First-principles data

DD-PBE0 run on V_O defect in amorphous InGaZnO4 generated with a cooling rate of 270 K/ps, 168-atom sample no. 6 (remark: a learned potential made the glass; not checked against measurements) finished: defect level +2/0 below E_C (positive = below the CBM), with each charge state at its minimum-energy site = 0.22 eV